Computed values

[GGA-PBEsol] BaSnNb2O8 [C2/m], (100) surface, 9.0 Å film: calculated band gap = 1.60 eV
[HISS] BaMgGa3, thin film exposing the (100) face, about 14 Å thick, with Sn for the outermost Ga: calculated band gap = 0.00 eV
[HSE] Ca4Pt3 [R-3m, no. 166], (0001) surface, 7.9 Å film: calculated band gap = 0.00 eV
[AM05] Pd2AsSe [P21/c, no. 14], (001) surface, 8.5 Å film: calculated band gap = 0.00 eV
[HSE] CdHg4Se3Te2 [Imm2, no. 44], (100) surface, 8.9 Å film: calculated band gap = 1.28 eV
[HSE] BaPdGe3 [I4mm, no. 107], (100) surface, 6.8 Å film: calculated band gap = 0.00 eV
[rVV10] Hf2Zr3Se10 [C2/m, no. 12], nanosheet, 2 layers: calculated band gap = 0.45 eV
[r²SCAN] Y6C2NTe3 [C2/m, no. 12]: calculated band gap = 0.00 eV